Calculated properties

1. ZnGaInO4 (P2/m), Fe in an interstitial position (Fe_i), with its cations ordered, in the lowest form on its migration path: PBEsol (remark: a rival form or path lies close; the supercell may bias an open shell's anisotropy; not checked against measurements) lowest eigenvalue of the elastic dipole tensor in charge state +2, with the Fermi level at the VBM (positive for lattice expansion) 11.0 eV, elastic dipole P_mid (intermediate eigenvalue, positive for outward expansion of the crystal), charge +2, E_F = VBM 14.6 eV, largest principal value of the elastic dipole tensor in charge state +2 with the Fermi level at the VBM (positive for lattice expansion) 32.6 eV
2. 4H-SiC, H–As defect pair (H_i–As_Si), in its lowest form at each charge: HSE06 (remark: not checked against measurements) lowest eigenvalue of the elastic dipole tensor in charge state 0 (positive for lattice expansion) 5.5 eV, middle principal value of the elastic dipole tensor P_ij at q = 0 (positive = expands the crystal) 6.2 eV, largest principal value of the elastic dipole tensor in charge state 0 (positive for lattice expansion) 7.5 eV
3. cubic diamond (C), substitutional Cd (Cd_C), in its lowest form at each charge: r²SCAN lowest eigenvalue of the elastic dipole tensor in charge state -1, with the Fermi level at the VBM (positive for lattice expansion) 36.1 eV, elastic dipole P_mid (intermediate eigenvalue, positive for outward expansion of the crystal), charge -1, E_F = VBM 48.7 eV, largest principal value of the elastic dipole tensor in charge state -1 with the Fermi level at the VBM (positive for lattice expansion) 48.7 eV
4. baddeleyite (ZrO2), Ca-for-Zr substitution (Ca_Zr), in its lowest form at each charge: HSE06 (remark: a doubtful state; not checked against measurements) lowest eigenvalue of the elastic dipole tensor in charge state 0 (positive for lattice expansion) -0.9 eV, middle principal value of the elastic dipole tensor P_ij at q = 0 (positive = expands the crystal) 8.9 eV, largest principal value of the elastic dipole tensor in charge state 0 (positive for lattice expansion) 15.8 eV
5. α-Al2O3 (R-3c), C on Al's site next to C on Al's site, in its lowest form at each charge: HSE06 (remark: the supercell may bias an open shell's anisotropy; not checked against measurements) lowest eigenvalue of the elastic dipole tensor in charge state +3, with the Fermi level at the VBM (positive for lattice expansion) -10.6 eV, elastic dipole P_mid (intermediate eigenvalue, positive for outward expansion of the crystal), charge +3, E_F = VBM -5.1 eV, largest principal value of the elastic dipole tensor in charge state +3 with the Fermi level at the VBM (positive for lattice expansion) 38.0 eV
6. zincblende Si0.5Ge0.5, interstitial Si (Si_i), an ordered alloy, in its lowest form at each charge: DD-r2SCAN (remark: not checked against measurements) lowest eigenvalue of the elastic dipole tensor in charge state 0 (positive for lattice expansion) 3.5 eV, middle principal value of the elastic dipole tensor P_ij at q = 0 (positive = expands the crystal) 6.5 eV, largest principal value of the elastic dipole tensor in charge state 0 (positive for lattice expansion) 14.7 eV
7. sinoite (Si2N2O), Ru in an interstitial position (Ru_i), in the lowest form on its migration path: PBEsol (remark: a rival form or path lies close; the supercell may bias an open shell's anisotropy; not checked against measurements) lowest eigenvalue of the elastic dipole tensor in charge state +1, with the Fermi level at the VBM (positive for lattice expansion) -3.8 eV, elastic dipole P_mid (intermediate eigenvalue, positive for outward expansion of the crystal), charge +1, E_F = VBM -3.4 eV, largest principal value of the elastic dipole tensor in charge state +1 with the Fermi level at the VBM (positive for lattice expansion) -0.4 eV
8. low quartz (SiO2), F–F defect pair (F_i–F_O), in its lowest form at each charge: HSE06 (remark: the pair may not be bound; not checked against measurements) lowest eigenvalue of the elastic dipole tensor in charge state -2, with the Fermi level at the VBM (positive for lattice expansion) 1.9 eV, elastic dipole P_mid (intermediate eigenvalue, positive for outward expansion of the crystal), charge -2, E_F = VBM 4.3 eV, largest principal value of the elastic dipole tensor in charge state -2 with the Fermi level at the VBM (positive for lattice expansion) 6.8 eV